Calculated properties

r2SCAN+SOC run on YCo4Sb2 [P42/mnm] finished: orbital magnetic moment of yttrium with spins along c = -0.012 μ_B, Y orbital moment for magnetization along the a axis = -0.007 μ_B